Simulation summary

Compound & Symmetry & Theory & Volume [Å³/atom] \\
\hline
Bi6C14Cs2Pb & P6/m & r2SCAN+rVV10 & 22.7 \\